With PBEsol+D3, we obtain for NaAlSe2 in I-42d, no. 122 a hole effective mass m_h* harmonically averaged over directions of 0.585 m_0.